Ni₇Co₂Mn₃ (Pmmm) (-2.25% uniaxial strain parallel to [100]) was studied in PBEsol, where its unit-cell parameter a equals 3.388 Å, its lattice parameter b equals 3.534 Å, its cell length c equals 10.61 Å, its mass density equals 9.067 g cm⁻³, its nearest-neighbor distance averaged over all atoms equals 2.443 Å and its smallest first-neighbour distance of cobalt equals 2.434 Å.
CdPb₃S₂Se₂ (R3m) (-0.75% (112̄0) biaxial strain) was studied in r2SCAN (remark: doubtful), where its electron band mass equals 0.18 mₑ.
Within r2SCAN+rVV10, C₁₈H₄I₄N₄S₄ (P1̄) (at a pressure of 4 GPa) is found to have a harmonic average of the effective mass of holes over crystal directions of 1.365 mₑ.
Within BEEF-vdW, NbTa₂HfC₃ (R3m) is found to have a density of states N(E) averaged over approximately E_F ± 0.2 eV of 0.665 states/eV per atom.
Within HSE06, rubidium thioarsenate (I4̄3m) is found to have a computed E_gap of 3.4 eV.
epsilon-Fe2N-type tungsten hemicarbide (+2% (112̄0) biaxial strain) was studied in rSCAN, where its density of states N(E) averaged over approximately E_F ± 0.2 eV equals 0.572 states/eV per atom, its E(ε) − E(0) equals 18.46 meV atom⁻¹ and its mean in-plane stress σ_∥ (positive = tensile) equals 11.53 GPa.
Ti₄C₃As (R3̄m) was studied in PET-OMAD-S (machine-learned potential), where its bulk elastic modulus equals 188 GPa.
Within TPSS, AlBaO₃ (Pm3̄m) (constrained to the BaInO₃ lattice) is found to have a density of states N(E) averaged over approximately E_F ± 0.2 eV of 1.126 states/eV per atom.